When the 90 O atoms in amorphous In-Zn oxide (In:Zn = 1:1) (defect-free, quenched sample 7) is calculated with r²SCAN (remark: such values missed their lab check; a learned potential made the glass), the mean abs(C_Q) of O-17 over all sites is 2.89 MHz, the average absolute ¹⁷O NQCC (C_Q) across the 21 sites bonded to 3 metal cations is 4.55 MHz and the average absolute ¹⁷O NQCC (C_Q) across the 69 sites bonded to 4 metal cations is 2.38 MHz.

We ran LAK on r2SCAN geometries on amorphous gallium-zinc oxide (1:1 Ga:Zn) (defects: none) (remark: such values missed their lab check; a learned potential made the glass) and found that its mean ¹⁷O QCC magnitude (C_Q, average of 8 quenched configurations) is 3.96 MHz, its ¹⁷O NMR quadrupolar coupling C_Q (mean absolute value, minimum over 8 melt-quench models) is 3.82 MHz, its mean ¹⁷O QCC magnitude (C_Q, highest of 8 quenched configurations) is 4.07 MHz, its 1σ of the mean absolute ¹⁷O C_Q over 8 quenched samples is 0.08 MHz, its mean size of the quadrupole coupling C_Q of ⁶⁷Zn, mean over 8 quenched samples is 22.2 MHz and its mean size of the quadrupole coupling C_Q of ⁶⁷Zn, lowest of 8 quenched samples is 20.3 MHz.